| Compound | Symmetry | Functional | Remark | ΔE_f [eV per atom] |
|---|---|---|---|---|
| Ga₃InSe₂Te₂ | P3m1 | r2SCAN+D3(BJ) | - | -0.52 |
| TiWCN | P3m1 | DFT-PBEsol | doubtful: it includes the strain energy of another functional's geometry | -0.77 |
| AsC₄Nb₂PTa₄ | Cm | DFT-r2SCAN | - | -0.26 |
| Li₂NbO₆Ta | R3 | PW91 | doubtful: it includes the strain energy of another functional's geometry | -2.70 |
| C₂HfNb | R3̄m | DFT-PBE | - | -0.84 |
| CaO₆PbRuTi | I4̄ | DFT-PBE | - | -2.05 |
| Ba4Ta2O9 | P63/m | DFT-PBEsol | - | -3.04 |
| PtIr3Ge2Si2 | Pm | DFT-PBEsol | - | -0.57 |